DFT (PBEsol) run on Co on the Al site at the Σ11 (113)[1-10] symmetric tilt GB in L1_2 Al3Sc, 0.9 at/nm² of solute (remark: not checked against measurements; the solute's site lies off the boundary plane) finished: segregation energy at the most favorable site relative to the corresponding bulk Al3Sc site, negative if segregating = 0.19 eV